Task: estimate the PET-MAD-S 1.6 (machine-learned potential) result for Ge<sub>3</sub>CSi<sub>12</sub> in #146.
Answer: energy relative to the composition-weighted average of GeSi<sub>3</sub> and CSi<sub>3</sub> in their R-3 forms 48.93 meV per atom